Simulation summary

Within r2SCAN meta-GGA, rhombohedral ScPd2In2 (space group R-3m, rhombohedral) is found to have a Re ε_r at 633 nm wavelength of -3.2 and an imaginary part of the relative permittivity at 633 nm of 19. Within r2SCAN meta-GGA, rhombohedral Hf3Zr3TaN8 (space group R-3m, rhombohedral) is found to have a Re ε_r at 633 nm wavelength of -7.3 and an imaginary part of the relative permittivity at 633 nm of 2.6. Within r2SCAN meta-GGA, Pd8Al2B (space group C2/m) is found to have a Re ε_r at 633 nm wavelength of -5.2 and an imaginary part of the relative permittivity at 633 nm of 18. Pd2Pt3Cu (space group C2/c) was studied in r2SCAN meta-GGA, where its Re ε_r at 633 nm wavelength equals -20 and its imaginary part of the relative permittivity at 633 nm equals 20. Fe4Rh3 (space group I4/mmm) was studied in r2SCAN meta-GGA, where its Re ε_r at 633 nm wavelength equals -5.5 and its imaginary part of the relative permittivity at 633 nm equals 27. Within r2SCAN meta-GGA, rhombohedral La2Zn17 (space group R-3m, rhombohedral) is found to have a Re ε_r at 633 nm wavelength of -3.6 and an imaginary part of the relative permittivity at 633 nm of 37. tetragonal Ba2ScPd4Sn3 (space group P-4m2, tetragonal) was studied in r2SCAN meta-GGA, where its Re ε_r at 633 nm wavelength equals -2.4 and its imaginary part of the relative permittivity at 633 nm equals 11. Within r2SCAN meta-GGA, trigonal CaAg8Bi3 (space group P3m1, trigonal) is found to have a Re ε_r at 633 nm wavelength of -4.9 and an imaginary part of the relative permittivity at 633 nm of 27. Within r2SCAN meta-GGA, orthorhombic YNiCu2Ga (space group Imm2, orthorhombic) is found to have a Re ε_r at 633 nm wavelength of -9.8 and an imaginary part of the relative permittivity at 633 nm of 15. tetragonal La2NiPt3Si4 (space group P-4m2, tetragonal) was studied in r2SCAN meta-GGA, where its Re ε_r at 633 nm wavelength equals 0.36 and its imaginary part of the relative permittivity at 633 nm equals 12. Ta5Nb4Pt (space group P4/mmm) was studied in r2SCAN meta-GGA, where its Re ε_r at 633 nm wavelength equals -8.1 and its imaginary part of the relative permittivity at 633 nm equals 18. orthorhombic Ca3MgGa3 (space group Cmcm, orthorhombic) was studied in r2SCAN meta-GGA, where its Re ε_r at 633 nm wavelength equals -11 and its imaginary part of the relative permittivity at 633 nm equals 15.